DFT results

Within MACE-MPA-0 (machine-learned potential), the (11-20) surface of Na2TaVSe4 (P-6m2) (3.5 Å film) is found to have a surface energy of 0.58 J/m². The (110) facet of La3Cu intermetallic (P4/mmm) (12.8 Å film) was studied in PBEsol, where its surface energy equals 0.85 J/m². The (110) facet of Mn3Co intermetallic (P4/mmm) (7.9 Å film) was studied in SevenNet-l3i5 (machine-learned potential), where its surface energy equals 1.88 J/m². The (11-20) facet of InAl3P2As2 (R3m) (10.0 Å film) was studied in rev-vdW-DF2 (remark: doubtful: it includes the strain energy of another functional's geometry), where its surface energy equals 0.87 J/m².